First-principles data

r²SCAN gives trigonal Ge2Ga2Te5 [P-3m1, No. 164] (remark: doubtful) a density of states within about 0.2 eV of the Fermi energy of 0.314 states/eV per atom.

GGA-PBEsol gives orthorhombic Y2Sc5N7 [Immm, No. 71] a density of states within about 0.4 eV of the Fermi energy of 0.042 states/eV per atom.